Relaxed structures from a DFT study of CH3C(CH3)CH3 adsorbed on Al/Ru-terminated RuAl(110)

They can include metastable forms and reference structures, such as a clean host or a free molecule. Learned potentials proposed many of the starting structures, and made any amorphous part.

A slab (Al32C4H9Ru32), relaxed in rev-vdW-DF2 with the first 32 atoms held:
77
Lattice="10.3674 0 0 -3.4558 9.7744 0 0 0 22.5" pbc="T T F"
Ru 0.864 1.222 6
Al 3.456 1.222 6
Ru 6.048 1.222 6
Al 8.639 1.222 6
Al 0 3.665 6
Ru 2.592 3.665 6
Al 5.184 3.665 6
Ru 7.776 3.665 6
Ru -0.864 6.109 6
Al 1.728 6.109 6
Ru 4.32 6.109 6
Al 6.912 6.109 6
Al -1.728 8.553 6
Ru 0.864 8.553 6
Al 3.456 8.553 6
Ru 6.048 8.553 6
Al 0 0 8.116
Ru 2.592 0 8.116
Al 5.184 0 8.116
Ru 7.776 0 8.116
Ru -0.864 2.444 8.116
Al 1.728 2.444 8.116
Ru 4.32 2.444 8.116
Al 6.912 2.444 8.116
Al -1.728 4.887 8.116
Ru 0.864 4.887 8.116
Al 3.456 4.887 8.116
Ru 6.048 4.887 8.116
Ru -2.592 7.331 8.116
Al 0 7.331 8.116
Ru 2.592 7.331 8.116
Al 5.184 7.331 8.116
Ru 0.868 1.226 10.223
Al 3.47 1.234 10.209
Ru 6.07 1.213 10.203
Al -0.011 3.639 10.239
Ru 2.58 3.671 10.201
Al 5.175 3.654 10.208
Ru 7.777 3.671 10.213
Ru -0.849 6.108 10.193
Al 1.732 6.116 10.219
Ru 4.32 6.103 10.203
Al 6.914 6.126 10.211
Al -1.741 8.543 10.21
Al 3.448 8.548 10.238
Ru 0.854 8.558 10.209
Ru 6.024 8.561 10.198
Al 8.659 1.247 10.274
Al 5.212 0.002 12.337
Ru 7.779 0.002 12.346
Al 1.751 2.45 12.31
Ru 4.328 2.446 12.307
Al 6.916 2.456 12.287
Ru 0.842 4.888 12.292
Al 3.432 4.882 12.334
Ru 6.019 4.892 12.286
Al 8.607 4.906 12.265
Al -0.011 7.32 12.342
Ru 2.572 7.312 12.314
Al 5.174 7.33 12.319
Ru 7.771 7.328 12.311
Al -3.418 9.751 12.27
Ru -0.823 9.762 12.283
Ru -0.807 2.384 12.65
H -0.911 3.584 13.975
H 7.535 0.474 14.327
C 9.557 1.391 14.656
C 9.217 2.804 14.915
H 5.393 9.118 14.903
H -2.58 9.771 14.887
C 8.47 0.372 14.96
H 1.302 1.705 15.147
H 8.173 3.011 15.179
C 0.509 0.957 15.291
H -0.455 3.308 15.605
H 8.068 0.507 15.985
H 0.359 0.818 16.38

A slab (Al32C4H9Ru32), relaxed in rev-vdW-DF2 with the first 32 atoms held:
77
Lattice="10.3674 0 0 -3.4558 9.7744 0 0 0 22.5" pbc="T T F"
Ru 0.864 1.222 6
Al 3.456 1.222 6
Ru 6.048 1.222 6
Al 8.639 1.222 6
Al 0 3.665 6
Ru 2.592 3.665 6
Al 5.184 3.665 6
Ru 7.776 3.665 6
Ru -0.864 6.109 6
Al 1.728 6.109 6
Ru 4.32 6.109 6
Al 6.912 6.109 6
Al -1.728 8.553 6
Ru 0.864 8.553 6
Al 3.456 8.553 6
Ru 6.048 8.553 6
Al 0 0 8.116
Ru 2.592 0 8.116
Al 5.184 0 8.116
Ru 7.776 0 8.116
Ru -0.864 2.444 8.116
Al 1.728 2.444 8.116
Ru 4.32 2.444 8.116
Al 6.912 2.444 8.116
Al -1.728 4.887 8.116
Ru 0.864 4.887 8.116
Al 3.456 4.887 8.116
Ru 6.048 4.887 8.116
Ru -2.592 7.331 8.116
Al 0 7.331 8.116
Ru 2.592 7.331 8.116
Al 5.184 7.331 8.116
Ru 0.873 1.221 10.196
Al 3.468 1.229 10.213
Ru 6.07 1.206 10.206
Al 8.646 1.233 10.238
Al 5.178 3.649 10.206
Al -0.009 3.658 10.195
Ru 2.583 3.674 10.206
Ru 7.768 3.675 10.202
Ru -0.855 6.099 10.206
Ru 4.314 6.104 10.216
Al 6.915 6.124 10.208
Al -1.74 8.545 10.208
Ru 0.862 8.542 10.22
Ru 6.031 8.569 10.2
Al 1.745 6.127 10.251
Al 3.44 8.532 10.275
Ru 2.572 0.001 12.288
Al 5.155 0.01 12.286
Al 10.357 0.02 12.313
Al 1.757 2.429 12.329
Al 6.937 2.442 12.329
Ru -0.825 2.498 12.305
Ru 4.335 2.456 12.306
Ru 0.846 4.852 12.315
Al 3.448 4.892 12.316
Ru 6.048 4.871 12.28
Al 8.616 4.91 12.334
Al -0.031 7.345 12.303
Al 5.193 7.316 12.281
Ru 7.765 7.344 12.304
Ru 7.78 0.014 12.354
Ru 2.631 7.373 12.668
H 1.361 6.261 13.243
H 4.873 9.592 14.245
C 2.14 7.628 14.849
C 3.528 7.867 14.772
H 6.652 0.251 14.886
C 4.009 9.291 14.931
H 5.495 6.899 14.957
H 1.456 8.467 15.001
H 4.112 5.811 15.222
H 1.79 6.682 15.27
C 4.473 6.838 15.369
H 4.512 9.42 15.91
H 4.552 7.028 16.457

A slab (Al32C4H9Ru32), relaxed in rev-vdW-DF2 with the first 32 atoms held:
77
Lattice="10.3674 0 0 -3.4558 9.7744 0 0 0 22.5" pbc="T T F"
Ru 0.864 1.222 6
Al 3.456 1.222 6
Ru 6.048 1.222 6
Al 8.639 1.222 6
Al 0 3.665 6
Ru 2.592 3.665 6
Al 5.184 3.665 6
Ru 7.776 3.665 6
Ru -0.864 6.109 6
Al 1.728 6.109 6
Ru 4.32 6.109 6
Al 6.912 6.109 6
Al -1.728 8.553 6
Ru 0.864 8.553 6
Al 3.456 8.553 6
Ru 6.048 8.553 6
Al 0 0 8.116
Ru 2.592 0 8.116
Al 5.184 0 8.116
Ru 7.776 0 8.116
Ru -0.864 2.444 8.116
Al 1.728 2.444 8.116
Ru 4.32 2.444 8.116
Al 6.912 2.444 8.116
Al -1.728 4.887 8.116
Ru 0.864 4.887 8.116
Al 3.456 4.887 8.116
Ru 6.048 4.887 8.116
Ru -2.592 7.331 8.116
Al 0 7.331 8.116
Ru 2.592 7.331 8.116
Al 5.184 7.331 8.116
Ru 0.867 1.22 10.204
Al 3.455 1.223 10.214
Ru 6.043 1.219 10.212
Al 8.636 1.235 10.209
Al -0.008 3.658 10.205
Ru 2.588 3.662 10.209
Al 5.18 3.662 10.241
Ru 7.76 3.677 10.204
Ru -0.859 6.116 10.216
Al 1.74 6.112 10.209
Ru 4.339 6.1 10.207
Al -1.733 8.547 10.19
Al 3.45 8.546 10.209
Ru 0.859 8.555 10.206
Ru 6.051 8.561 10.211
Al 6.927 6.13 10.28
Ru 7.755 0.012 12.29
Al 10.339 0.014 12.308
Al 1.726 2.408 12.34
Ru 4.295 2.407 12.319
Ru 9.5 2.447 12.302
Al 6.898 2.458 12.334
Al -1.71 4.881 12.281
Ru 0.886 4.862 12.284
Al 3.471 4.874 12.33
Al 0.029 7.308 12.316
Ru 2.599 7.324 12.303
Al 5.179 7.359 12.281
Ru -0.903 9.715 12.284
Al 1.703 9.759 12.344
Ru 6.054 4.893 12.363
Ru -2.579 7.322 12.546
H 6.437 4.753 14.292
C 7.478 6.724 14.642
H 5.36 6.155 14.824
H -1.298 5.202 14.87
C 6.364 5.718 14.906
H 6.156 8.454 15.027
H -0.739 6.875 15.105
H -2.472 8.818 15.192
C -1.587 6.193 15.261
C 7.127 8.046 15.347
H 6.439 5.286 15.926
H -1.729 6.081 16.356
H 7.066 7.86 16.44

A slab (Al32C4H9Ru32), relaxed in rev-vdW-DF2 with the first 32 atoms held:
77
Lattice="10.3674 0 0 -3.4558 9.7744 0 0 0 22.5" pbc="T T F"
Ru 0.864 1.222 6
Al 3.456 1.222 6
Ru 6.048 1.222 6
Al 8.639 1.222 6
Al 0 3.665 6
Ru 2.592 3.665 6
Al 5.184 3.665 6
Ru 7.776 3.665 6
Ru -0.864 6.109 6
Al 1.728 6.109 6
Ru 4.32 6.109 6
Al 6.912 6.109 6
Al -1.728 8.553 6
Ru 0.864 8.553 6
Al 3.456 8.553 6
Ru 6.048 8.553 6
Al 0 0 8.116
Ru 2.592 0 8.116
Al 5.184 0 8.116
Ru 7.776 0 8.116
Ru -0.864 2.444 8.116
Al 1.728 2.444 8.116
Ru 4.32 2.444 8.116
Al 6.912 2.444 8.116
Al -1.728 4.887 8.116
Ru 0.864 4.887 8.116
Al 3.456 4.887 8.116
Ru 6.048 4.887 8.116
Ru -2.592 7.331 8.116
Al 0 7.331 8.116
Ru 2.592 7.331 8.116
Al 5.184 7.331 8.116
Ru 0.876 1.216 10.201
Al 3.467 1.248 10.239
Ru 6.046 1.216 10.213
Al 8.648 1.232 10.208
Al -0.014 3.653 10.209
Ru 2.588 3.661 10.222
Ru 7.754 3.673 10.203
Ru -0.854 6.104 10.209
Al 1.741 6.119 10.209
Ru 4.344 6.1 10.198
Al 6.92 6.112 10.238
Al -1.731 8.545 10.22
Al 3.454 8.536 10.212
Ru 0.849 8.553 10.194
Ru 6.048 8.558 10.203
Al 5.165 3.64 10.274
Al 0.025 0.004 12.334
Al 1.705 2.438 12.309
Al 6.908 2.429 12.286
Ru 9.495 2.44 12.307
Ru 0.823 4.899 12.283
Al 3.419 4.91 12.269
Ru 6.044 4.883 12.347
Al 8.611 4.885 12.336
Ru -2.571 7.348 12.314
Al 0.011 7.342 12.342
Ru 2.596 7.333 12.311
Al 5.194 7.33 12.32
Ru -0.841 9.773 12.291
Al 1.762 9.755 12.266
Ru 4.349 9.769 12.287
Ru 4.264 2.502 12.651
H 4.344 1.298 13.974
H 6.307 4.39 14.319
C 4.276 3.493 14.656
C 4.592 2.075 14.916
H 2.614 4.917 14.883
H 5.01 5.529 14.915
C 5.378 4.496 14.96
H 2.156 3.217 15.14
H 5.631 1.851 15.185
C 2.962 3.95 15.288
H 3.885 1.582 15.602
H 5.786 4.347 15.979
H 3.111 4.086 16.377

A slab (Al32C4H9Ru32), relaxed in rev-vdW-DF2 with the first 32 atoms held:
77
Lattice="10.3674 0 0 -3.4558 9.7744 0 0 0 22.5" pbc="T T F"
Ru 0.864 1.222 6
Al 3.456 1.222 6
Ru 6.048 1.222 6
Al 8.639 1.222 6
Al 0 3.665 6
Ru 2.592 3.665 6
Al 5.184 3.665 6
Ru 7.776 3.665 6
Ru -0.864 6.109 6
Al 1.728 6.109 6
Ru 4.32 6.109 6
Al 6.912 6.109 6
Al -1.728 8.553 6
Ru 0.864 8.553 6
Al 3.456 8.553 6
Ru 6.048 8.553 6
Al 0 0 8.116
Ru 2.592 0 8.116
Al 5.184 0 8.116
Ru 7.776 0 8.116
Ru -0.864 2.444 8.116
Al 1.728 2.444 8.116
Ru 4.32 2.444 8.116
Al 6.912 2.444 8.116
Al -1.728 4.887 8.116
Ru 0.864 4.887 8.116
Al 3.456 4.887 8.116
Ru 6.048 4.887 8.116
Ru -2.592 7.331 8.116
Al 0 7.331 8.116
Ru 2.592 7.331 8.116
Al 5.184 7.331 8.116
Ru 0.861 1.218 10.209
Al 3.453 1.218 10.241
Ru 6.033 1.234 10.204
Al 8.632 1.214 10.205
Al 0.013 3.668 10.209
Ru 2.612 3.656 10.207
Ru 7.781 3.672 10.216
Ru -0.868 6.111 10.206
Al 1.723 6.102 10.209
Ru 4.324 6.117 10.211
Al 6.907 6.103 10.19
Ru 0.86 8.549 10.212
Al -1.728 8.553 10.214
Al 3.453 8.565 10.209
Ru 6.052 8.55 10.204
Al 5.2 3.686 10.28
Al 5.171 0.013 12.334
Ru 7.773 0.003 12.302
Ru -0.841 2.418 12.284
Al 1.744 2.43 12.33
Al 6.93 2.437 12.282
Al -1.698 4.864 12.317
Ru 0.873 4.88 12.304
Al 3.453 4.914 12.281
Al -0.024 7.315 12.343
Ru 2.572 7.342 12.29
Al 5.155 7.344 12.309
Ru 7.737 7.27 12.284
Ru -0.888 9.738 12.319
Al 6.911 9.738 12.34
Ru 4.327 2.448 12.362
Ru 6.061 4.877 12.548
H 4.699 2.315 14.294
C 5.753 4.279 14.644
H 3.631 3.723 14.826
H 7.333 2.744 14.871
C 4.633 3.28 14.909
H 4.443 6.017 15.03
H 7.905 4.413 15.106
H 6.186 6.369 15.192
C 7.051 3.737 15.262
C 5.412 5.603 15.349
H 4.705 2.847 15.929
H 6.909 3.626 16.357
H 5.351 5.418 16.442
